First-principles data

VASP (PBEsol) gives the 4H polytype of SiC containing 10^20.7 Al dopant atoms/cm³ after 2200 °C growth in a 10^−1 bar hydrogen ambient with anion share 1 followed by annealing at 1200 °C (remark: hydrogen from H2 or its compound with the anion, whichever gives it the lower chemical potential) a log10 of the hole concentration in cm⁻³ of 20.70, a log10 of the compensating charge density in cm⁻³ of 17.66, a log10 of the solid solubility limit in atoms/cm³ of 20.70 and a supersaturation of the dopant of -0.00407 eV. r2SCAN meta-GGA gives La2NiPd in No. 38 a magnetization M of 0.00 μB/atom. r2SCAN+U predicts that SrCrO3 in P4/mmm has a magnetization M of 0.00 μB/atom. r2SCAN meta-GGA predicts that the (101) surface plane of CuGeLu in No. 62 (remark: on (101), nearest to Cu) has a CH4 dissociated-state energy with the fragments next to each other (r2SCAN meta-GGA) of -0.27 eV.